* monoclinic Y₆SiSe₃S₂ [C2/m, #12]: PET-MAD-S 1.6 (machine-learned potential) volume 23.3 Å³/atom
* trigonal Ru₅RhPt₂(112̄0) surface [P3m1, #156], 5.4 Å thick film: DFT-HSE06 density of states within about 0.2 eV of the Fermi level 0.915 states/eV per atom
* CaIn2Ir4Sn4, (001) film, about 14 Å thick (on the ordered crystal's own axes), with Ga for the outermost Sn: HSE12 work function 4.40 eV
* tetragonal SnCr₂Te₄ [I4₁/amd, #141], neutral Te_Cr center, 28-atom supercell, elemental reference states: MS0 (remark: doubtful: it includes the strain energy of another functional's geometry) formation energy 1.59 eV